{"compound": "tetradymite-type Sb2Te2Se", "space_group": "R-3m", "method": "r²SCAN+rVV10", "average linear CTE at 100 K [ppm/K]": 13.9, "average linear CTE at 200 K [ppm/K]": 15.3, "average linear CTE at 300 K [ppm/K]": 15.6, "average linear CTE at 400 K [ppm/K]": 15.6, "average linear CTE at 500 K [ppm/K]": 15.7, "average linear CTE at 700 K [ppm/K]": 15.7}
{"compound": "WGe2", "space_group": "Pnma", "method": "r²SCAN", "average linear CTE at 1000 K [ppm/K]": 7.8, "average linear CTE at 1300 K [ppm/K]": 7.9}